| compound | space group | system | functional | result |
|---|---|---|---|---|
| tetragonal Hf3RhCo2 | P4/mmm | (101) surface plane, film thickness 11.9 Å | DFT (r2SCAN) | mean distance to the nearest neighbour 2.653 Å; distance between the film's outermost nuclei 10.87 Å; shortest distance between two atoms 2.529 Å |
| Ti4Ir3 | - | (10-10) film, about 13 Å thick, with Nb for the outermost Ti | DFT (PBEsol) | mean distance to the nearest neighbour 2.540 Å; height between the outermost atoms 12.29 Å; distance from a replaced site to the nearest atom of the rest of the film 2.564 Å |
| Fr2BiF6 | - | thin (10-11)-oriented layer, thickness ≈ 8 Å, indices referred to the ordered cell, Br substituted for the outermost F | DFT (PBEsol) | mean distance to the nearest neighbour 2.520 Å; height between the outermost atoms 8.901 Å; distance from a replaced site to the nearest atom of the rest of the film 3.037 Å |
| orthorhombic Sr4Ag | Fdd2 | (010) surface plane, film thickness 3.8 Å | DFT (PBEsol) | mean distance to the nearest neighbour 3.035 Å; distance between the film's outermost nuclei 2.123 Å; shortest distance between two atoms 3.034 Å |